Simulation summary

| formula | system | theory | remark | result |
|---|---|---|---|---|
| the gas-phase reaction Ru(tmm)(CO)2 + HOSiH2OSiH2OH → RuH(OSiH2OSiH2OH)(tmm)(CO)2 | second reactant: a molecular model of a pair of neighbouring silanols; surface modeled: silica; tmm: trimethylenemethane | transition-state theory with Eckart tunneling on PW6B95-D3(BJ)//ωB97X-D3(BJ) | not checked against measurements; in ωB97M-V at 300 °C it's limited by the product's own Gibbs energy, so only an upper bound; the pair has a much lower bound form, so the molecule may stay on the site instead; the new group bends back onto the metal, which a surface may not allow; a proton relay through the neighboring OH wasn't searched, and can be far lower; a species has a lower, rearranged form; needs a change of spin, so may be far slower; a species is a high-lying triplet, not what would really form | log10 of the rate constant in cm³ molecule⁻¹ s⁻¹ (100 °C, singlet path, high-pressure limit) -33.2; log10 of the rate constant in cm³ molecule⁻¹ s⁻¹ (200 °C, singlet path, high-pressure limit) -29.4; log10 of the rate constant in cm³ molecule⁻¹ s⁻¹ (300 °C, singlet path, high-pressure limit) -26.8; log10 of the rate constant in cm³ molecule⁻¹ s⁻¹ (400 °C, singlet path, high-pressure limit) -25.0 |
| Al-doped polar orthorhombic HfO2 (Pca2₁) with Al on 12.5% of cation sites and charge-compensating vacancies on 3.12% of O sites | film orientation (001), 0% biaxial strain, Hf28Al4O62 simulation cell, one quasi-random structure | r²SCAN | not checked against measurements; a more distorted form of the stress-free polar phase is lower | mean static permittivity (at fixed strain) 24.1; static permittivity normal to the film (at fixed strain) 29.0; mean optical permittivity 4.46; static permittivity along the long axis a (at fixed strain) 19.2; static permittivity along b (at fixed strain) 24.2; static permittivity along the polar axis c (at fixed strain) 29.0 |
| bare TiN(100) | reaction Mo(PhEt)2 → Mo(PhEt)* + PhEt* (Mo(PhEt)2 = bis(ethylbenzene)molybdenum) at a full inhibitor layer of 3-hexyne (bound by hexyne → C6H9* + ½ H2; 2.8 per nm²), less one molecule per cell,, 1.78 nm² cell, gas at 10 Pa | transition-state theory on rev-vdW-DF2//r2SCAN+rVV10 | not checked against measurements; from a constrained structure, not a true saddle; the inhibitors move aside, over an unknown barrier; with estimated vibrations | log10 of the rate constant of the reaction from the adsorbed state in s⁻¹ (250 °C) -3.5 |
| surface reaction CH3C(CH3)OH_ads → CH3C(CH2)OH_ads + H_ads on single-crystal Ni(111) | - | rev-vdW-DF2 | - | C-H distance in the transition state (breaking bond) 1.48 Å; magnitude of the transition state's imaginary frequency (rigid slab) 946 cm-1; net Bader charge on the adsorbate in the transition state -0.18 e; zero-point correction to the forward barrier -0.15 eV |